compound & system & theory & remark & Si-F distance of the newly formed bond in the product [Å] \\
\hline
amorphous SiO2 surface with an OH density of 4.1 nm⁻² & etch step (*O)3Si(OH) + HF(g) + HF(g) → (*O)3SiF + HF(g) + H2O(g) (HF replacing OH, with a second HF as the proton's relay), starting geometry around one Si atom: Si-O bonds of 1.60, 1.63, 1.64 and 1.64 Å, in a cell of 1.45 nm² & r²SCAN+rVV10 & one patch of a glass that a learned potential made; one site of one small amorphous model; the surface is metastable, as it has a lower form & 1.57 \\
mono-F-terminated Si(111), one F per top-layer Si & etch step (*Si)3Si• + FNO(g) → (*Si)3SiF + NO(g) (the dangling bond taking F from FNO), in-plane supercell area: 1.15 nm2 & r²SCAN+rVV10 & - & 1.60 \\